diamond-cubic Ge (space group Fd3̄m), As_Ge, lowest-energy structure taken separately for each charge | DD-r2SCAN | isotropic elastic dipole in charge state +1 with the Fermi level at the VBM (positive for lattice expansion) 1.2 eV
diamond cubic Si, Cdᵢ, lowest-energy structure taken separately for each charge | r²SCAN | isotropic elastic dipole in charge state +2 with the Fermi level at the VBM (positive for lattice expansion) 11.9 eV
NiSi2 (space group Fm-3m), Co on Ni's site | RPBE (remark: not checked against measurements) | isotropic elastic dipole (positive for lattice expansion) -3.0 eV
Ag (space group Fm-3m), S on Ag's site | RPBE (remark: the same calculation in PBEsol missed its lab check) | isotropic elastic dipole (positive for lattice expansion) 0.2 eV
zincblende GaP (space group F4̄3m), Alᵢ, ground-state configuration along the migration path | r²SCAN (remark: not checked against measurements) | isotropic elastic dipole in charge state +3 with the Fermi level at the VBM (positive for lattice expansion) 12.5 eV
B2 RuAl (space group Pm-3m), Hf on Al's site | r²SCAN (remark: not checked against measurements) | isotropic elastic dipole (positive for lattice expansion) 10.6 eV
zinc-blende GaAs (space group F-43m), Si on Ga's site, in its lowest form at each charge | HSE06 | isotropic elastic dipole in charge state +1 with the Fermi level at the VBM (positive for lattice expansion) -1.1 eV
rocksalt ZrN, vanadium incorporated on the Zr sublattice | PBEsol (remark: not checked against measurements) | isotropic elastic dipole (positive for lattice expansion) -8.7 eV
C (space group Fd-3m), interstitial Zn, in the lowest form on its migration path | r²SCAN (remark: this method missed its lab check) | isotropic elastic dipole in charge state +2 with the Fermi level at the VBM (positive for lattice expansion) 45.9 eV
B2 NiAl (space group Pm-3m), W on Ni's site | r²SCAN (remark: not checked against measurements) | isotropic elastic dipole (positive for lattice expansion) 9.7 eV
α-Ta, Ge_Ta | r²SCAN (remark: the same calculation in PBEsol missed its lab check) | isotropic elastic dipole (positive for lattice expansion) -3.8 eV
face-centered cubic Pt, Sn_Pt | PBEsol (remark: this method missed its lab check) | isotropic elastic dipole (positive for lattice expansion) 7.0 eV